{"formula": "LaTe₂", "sg": "C2/m", "xc": "GGA-PBEsol", "remark": "without LO-TO splitting", "maximum zone-center phonon frequency (no LO-TO splitting) [cm-1]": 150}
{"formula": "HgSn₃Te₃Se", "sg": "Amm2", "case": "in the PbSn₃Te₃Se lattice", "xc": "r2SCAN meta-GGA", "remark": "without LO-TO splitting", "maximum zone-center phonon frequency (no LO-TO splitting) [cm-1]": 141}
{"formula": "CuScTe₂", "sg": "R3m", "xc": "GGA-PBEsol", "remark": "without LO-TO splitting", "maximum zone-center phonon frequency (no LO-TO splitting) [cm-1]": 288}
{"formula": "TiPtS₂Se₂", "sg": "P-3m1", "xc": "BEEF-vdW", "remark": "doubtful: it relaxed to a cell whose proportions differ from the given one's by over 8%; without LO-TO splitting", "maximum zone-center phonon frequency (no LO-TO splitting) [cm-1]": 318}
{"formula": "Ru₂AlSi", "sg": "Fm-3m", "xc": "PET-OMat-S (machine-learned potential)", "remark": "without LO-TO splitting", "maximum zone-center phonon frequency (no LO-TO splitting) [cm-1]": 340}
{"formula": "Sn₃HgS₄", "sg": "Cmmm", "xc": "r2SCAN meta-GGA", "remark": "without LO-TO splitting", "maximum zone-center phonon frequency (no LO-TO splitting) [cm-1]": 230}
{"formula": "Al₂GaAs₃", "sg": "R3", "xc": "GFN1-xTB (tight binding)", "remark": "without LO-TO splitting", "maximum zone-center phonon frequency (no LO-TO splitting) [cm-1]": 337}
{"formula": "MgHgSe2", "sg": "R3m", "xc": "r2SCAN meta-GGA", "remark": "without LO-TO splitting", "maximum zone-center phonon frequency (no LO-TO splitting) [cm-1]": 271}